First-principles data

Within r2SCAN+rVV10, monoclinic ThBaTl$_{2}$S$_{4}$ (space group No. 10) is found to have an energy above hull of 70 meV/atom, a cohesive energy of 4.80 eV/atom, a density of 6.26 g/cm³ and a formation energy with spin-orbit coupling of -1.565 eV/atom.
rhombohedral GaBaF$_{6}$ (space group No. 166) was studied in r2SCAN, where its electrons per atom (filled shells, Ba 5p) equals 5.9, its band centre from the Fermi level (filled shells, Ba 5p) equals -8.07 eV, its electrons per atom (filled shells, Ga 4s) equals 0.4, its band centre from the Fermi level (filled shells, Ga 4s) equals -4.61 eV, its electrons per atom (filled shells, Ga 4p) equals 0.5 and its band centre from the Fermi level (filled shells, Ga 4p) equals -2.79 eV.